Simulation summary

crystal & system & method & remark & Gibbs free energy change from the separated reactants to the product complex at 25 °C [kJ/mol] \\
\hline
HF-induced splitting of Ga(OH)2(H2O)-SbH2 (GaSb model cluster) at its Ga–Sb bond under aqueous conditions & plus 3 explicit H2O, etchant conc. 1 M, route beginning with attachment of the incoming group to the metal & r²SCAN-D4/SMD//B3LYP-D4 & this method missed its lab check; includes the metal's uptake of water; the metal may hold too few waters & -10.1 \\